- Zr₂Mo (Cmcm, orthorhombic): r2SCAN interband contribution to ε_2 at 3 eV 18, interband contribution to ε_2 at 5 eV 11
- Rh₃Zn₅ (Cmmm, orthorhombic): r2SCAN interband contribution to ε_2 at 0.5 eV 41, interband contribution to ε_2 at 0.75 eV 37, interband contribution to ε_2 at 1 eV 40, interband contribution to ε_2 at 1.25 eV 36, interband contribution to ε_2 at 1.5 eV 26, interband contribution to ε_2 at 2 eV 21
- Li₂ZnGe (P6₃/mmc, hexagonal): r2SCAN interband contribution to ε_2 at 0.5 eV 3.2, interband contribution to ε_2 at 0.75 eV 1.1, interband contribution to ε_2 at 1 eV 0.43, interband contribution to ε_2 at 1.25 eV 1.4, interband contribution to ε_2 at 1.5 eV 3.3, interband contribution to ε_2 at 2 eV 6.2
- LiHf₂Al₉ (P4/mmm, tetragonal): r2SCAN interband contribution to ε_2 at 0.5 eV 60, interband contribution to ε_2 at 0.75 eV 45, interband contribution to ε_2 at 1 eV 44, interband contribution to ε_2 at 1.25 eV 32, interband contribution to ε_2 at 1.5 eV 29, interband contribution to ε_2 at 2 eV 29
- Ca2Pt6BP (Pmmn): r2SCAN interband contribution to ε_2 at 3 eV 12, interband contribution to ε_2 at 5 eV 6.5
- HfNbMo4 (F-43m): r2SCAN interband contribution to ε_2 at 3 eV 26, interband contribution to ε_2 at 5 eV 14
- SrCu₆As₄ (I4/mmm, tetragonal): r2SCAN interband contribution to ε_2 at 3 eV 10, interband contribution to ε_2 at 5 eV 8.8
- Ca₂Au₄ZnSn₃ (P-4m2, tetragonal): r2SCAN interband contribution to ε_2 at 3 eV 10, interband contribution to ε_2 at 5 eV 5.8
- Sc₃RhGa₂AlSn₂ (Amm2, orthorhombic): r2SCAN interband contribution to ε_2 at 0.5 eV 17, interband contribution to ε_2 at 0.75 eV 14, interband contribution to ε_2 at 1 eV 19, interband contribution to ε_2 at 1.25 eV 19, interband contribution to ε_2 at 1.5 eV 22, interband contribution to ε_2 at 2 eV 20
- Fe6CoGe (P4/mmm): r2SCAN interband contribution to ε_2 at 3 eV 14, interband contribution to ε_2 at 5 eV 6.3
- PtAg₃ (Pm-3m, cubic): r2SCAN interband contribution to ε_2 at 3 eV 11, interband contribution to ε_2 at 5 eV 4.2
- YTaN₂ (Pnma, orthorhombic): r2SCAN interband contribution to ε_2 at 3 eV 7.4, interband contribution to ε_2 at 5 eV 8.0
- Y2RhGa6 (P-3m1): r2SCAN interband contribution to ε_2 at 0.5 eV 69, interband contribution to ε_2 at 0.75 eV 60, interband contribution to ε_2 at 1 eV 38, interband contribution to ε_2 at 1.25 eV 33, interband contribution to ε_2 at 1.5 eV 29, interband contribution to ε_2 at 2 eV 20
- Cu₂PdSi (I-4m2, tetragonal): r2SCAN interband contribution to ε_2 at 0.5 eV 56, interband contribution to ε_2 at 0.75 eV 26, interband contribution to ε_2 at 1 eV 17, interband contribution to ε_2 at 1.25 eV 11, interband contribution to ε_2 at 1.5 eV 7.1, interband contribution to ε_2 at 2 eV 9.9
- CaNi₂Zn₄ (I4/mmm, tetragonal): r2SCAN interband contribution to ε_2 at 0.5 eV 80, interband contribution to ε_2 at 0.75 eV 40, interband contribution to ε_2 at 1 eV 28, interband contribution to ε_2 at 1.25 eV 19, interband contribution to ε_2 at 1.5 eV 15, interband contribution to ε_2 at 2 eV 12
- Ba₂Ru₃B₅ (C2, monoclinic): r2SCAN interband contribution to ε_2 at 3 eV 12, interband contribution to ε_2 at 5 eV 8.8